Computed values

When In2GaAlN4 in P1 (P1 order with 56% unlike pairs) is calculated with DFT-PBEsol, the energy per atom referenced to the Cm atomic arrangement is 0.266 meV/atom. We ran DFT (LDA) on GaAlAs$_{2}$ in P1 (P1 ordering) (remark: doubtful: it includes the strain energy of another functional's geometry) and found that its energy per atom referenced to the Cm atomic arrangement is -0.017 meV/atom. We ran PBE+D3(BJ) on Mg$_{2}$BrCl$_{3}$ in P$\bar{1}$ and found that its energy per atom referenced to the Cm atomic arrangement is -1.010 meV/atom. We ran PBE+D3 on GaAl$_{2}$P$_{3}$ in Cmc2$_{1}$ (ordering with Cmc21 symmetry, 44% of pairs unlike) (remark: doubtful: it includes the strain energy of another functional's geometry) and found that its energy per atom referenced to the Cm atomic arrangement is 0.157 meV/atom. When Nb$_{4}$As$_{3}$P in P1 (ordering with P1 symmetry, 50% of pairs unlike) is calculated with DFT-PBEsol, the energy per atom referenced to the Cm atomic arrangement is 5.174 meV/atom. We ran WC on Pt$_{2}$SeTe$_{3}$ in C2/m (remark: doubtful: it includes the strain energy of another functional's geometry) and found that its energy per atom referenced to the Cm atomic arrangement is -2.310 meV/atom. When MgCd$_{2}$HgS$_{4}$ in P1 (ordering with P1 symmetry, 56% of pairs unlike) is calculated with MACE-MPA-0 (machine-learned potential), the energy per atom referenced to the Cm atomic arrangement is -0.580 meV/atom. We ran PET-MAD-S 1.6 (machine-learned potential) on Ge2Sb2Te5 in P-1 (remark: doubtful: the cells may differ in a second way, such as a distortion that only some of them made, so their differences needn't come from the stated change) and found that its energy per atom referenced to the Cm atomic arrangement is 8.433 meV/atom.